Computed values

- Ba2MgSnS5 in Cmc21: r2SCAN+rVV10 shifted to the HSE06 gap refractive index at long wavelengths 2.33, electronic permittivity 5.44, refractive index at 589 nm 2.48, birefringence at long wavelengths 0.094, birefringence at 589 nm 0.277, onset of direct absorption at 1 per μm 1.49 eV
- C6H9N5Pd in P-1: r2SCAN+rVV10 electrons per atom (filled shells, Pd 4d) 8.7, band centre from the valence band top (filled shells, Pd 4d) -2.31 eV, electrons per atom (filled shells, C 2p) 2.6, band centre from the valence band top (filled shells, C 2p) -4.82 eV, electrons per atom (filled shells, N 2p) 3.8, band centre from the valence band top (filled shells, N 2p) -4.25 eV
- VZnP2O7 in #2: r2SCAN+U formation energy -2.34 eV/atom
- La3Cu4Zn4 in Immm: r²SCAN elastic constant (C11) 83.1 GPa, elastic constant (C12) 51.7 GPa, elastic constant (C13) 58.6 GPa, elastic constant (C22) 112 GPa, elastic constant (C23) 65.6 GPa, elastic constant (C33) 108 GPa
- cubic Laves phase Ir2Np, 193Ir nuclear gamma resonance (NGR) spectrum: r²SCAN isomer shift against Ir metal (Ir) 1.16 mm/s
- Sr2CuH2Se4O12 in #2: r2SCAN+U mean Bader charge (Sr) 1.70 e, mean Bader charge (Cu) 1.23 e, mean Bader charge (H) 0.63 e, mean Bader charge (Se) 2.04 e, mean Bader charge (O) -1.17 e
- La-Pd-Ag compound LaPdAg2 in #63: r²SCAN elastic constant (C11) 116 GPa, elastic constant (C12) 66.2 GPa, elastic constant (C13) 83.5 GPa, elastic constant (C22) 139 GPa, elastic constant (C23) 66.6 GPa, elastic constant (C33) 97.4 GPa
- MgV4O8F4 in P1: r2SCAN+U formation energy -2.64 eV/atom
- VO(PO4) in P21/c: r2SCAN shifted to the HSE06 gap onset of direct absorption at 1 per μm 3.43 eV, calculated onset above band gap 0.16 eV, onset of direct absorption at 10 per μm 3.69 eV, direct absorption at 589 nm 0.00 per μm, efficiency of an ideal solar cell 0.5 μm thick by direct absorption 1.6 %
- Ca-Ir-Ga compound CaIr2Ga5 in #71: r²SCAN mean Bader basin volume (Ca) 14.3 Å³, mean Bader basin volume (Ir) 24.4 Å³, mean Bader basin volume (Ga) 16.0 Å³
- strontium gadolinium tungsten oxide Sr2GdWO6 in #12: r2SCAN+U electron mass (at 5° from the normal to the bc plane) 0.62 m_e, electron mass (across that direction) 1.2 m_e
- LaRu2B2 in I4/mmm: r²SCAN absorption of a small sphere in water (400 to 700 nm) 12 μm²/μm³, absorption of a small sphere in water (700 to 1350 nm) 6.3 μm²/μm³
- strontium zirconium vanadium oxide SrZrV2O8 in #164: r2SCAN+SOC r2SCAN gap with the coupling 3.42 eV
- Sr-Mg-Au compound Sr2MgAu7 in #115: r²SCAN permittivity at 633 nm (ε1) -8.0, permittivity at 633 nm (ε2) 10
- Fe2Sb in P4/nmm: r²SCAN volume 16.3 Å³/atom
- LaZnSi in P63/mmc: r²SCAN shear modulus 62.3 GPa, Young's modulus 149 GPa, Poisson ratio 0.19, density 5.71 g/cm³, hydrostatic bulk modulus 80.5 GPa, universal anisotropy index 0.10
- barium bismuth tantalum sulfide Ba2BiTaS6 in #12: r2SCAN+rVV10 hydrostatic bulk modulus 68.1 GPa
- Mg-Ru-Sn compound MgRuSn in #107: r²SCAN absorption of a small sphere in water (400 to 700 nm) 9.0 μm²/μm³, absorption of a small sphere in water (700 to 1350 nm) 1.8 μm²/μm³
- Cd2GeBr6 in #162: r2SCAN+rVV10 mean Bader basin volume (Cd) 16.9 Å³, mean Bader basin volume (Ge) 17.5 Å³, mean Bader basin volume (Br) 34.7 Å³
- lithium strontium molybdenum oxide LiSr4Mo3O12 in #229: r2SCAN+U effective density of valence states at 300 K 4.2e+20 per cm³, distance to the next valence band of its spin 0.00 eV, distance to the valence top of the other spin 1.46 eV
- Sr2ScGaO5 in Cmc21: r2SCAN+SOC valence spin splitting 0.00 meV, conduction spin splitting 0.00 meV
- HfRuZn4 in F-43m: HSE calculated band gap 0.63 eV
- barium iridium tin nitride Ba2IrSnN in #123: r2SCAN+rVV10 states at the Fermi level 0.66 per eV per atom
- Rb3Li2ZnF9 in P-3m1: r²SCAN unscreened plasma energy of free electrons 0.58 eV, least unscreened plasma energy over polarisations 0.52 eV, lowest plasmon 0.89 eV, width of clear window above plasmon 0.00 eV, sunlight absorbed by an opaque piece 84 %, daylight through a 10 nm film 98 %
- Mg2HfZr3N6 in C2/m: r²SCAN states at Fermi level with spin-orbit coupling 0.23 per eV per atom, cohesive energy with spin-orbit coupling 6.30 eV/atom
- PON in #9: r²SCAN mean Bader charge (P) 3.82 e, mean Bader charge (O) -1.60 e, mean Bader charge (N) -2.21 e
- Yb(SeO3)F in P21/c: r²SCAN bulk over shear modulus 1.48, longitudinal sound speed 4.48 km/s, transverse sound speed 2.67 km/s, mean sound speed 2.96 km/s, Debye temperature 373 K, minimum lattice thermal conductivity 0.98 W/(m K)
- FeIr in Pm-3m: r²SCAN shear modulus 101 GPa, Young's modulus 267 GPa, Poisson ratio 0.33, density 15.4 g/cm³, hydrostatic bulk modulus 256 GPa, universal anisotropy index 2.5
- neodymium platinum boride NdPt3B in #99: r²SCAN bulk modulus 186 GPa
- Zr3CoNiPdAl3 in P-6: r²SCAN log moment slope with log volume 5.26, hydrostatic bulk modulus 145 GPa
- MgCdTe2 in I-42d: r2SCAN+rVV10 shear modulus 13.2 GPa, Young's modulus 35.8 GPa, Poisson ratio 0.35, density 4.79 g/cm³, hydrostatic bulk modulus 40.4 GPa, universal anisotropy index 1.0
- magnesium aluminum chromium sulfide MgAlCrS4 in #74: r²SCAN elastic constant (C11) 149 GPa, elastic constant (C12) 40.1 GPa, elastic constant (C13) 70.9 GPa, elastic constant (C22) 151 GPa, elastic constant (C23) 73.4 GPa, elastic constant (C33) 120 GPa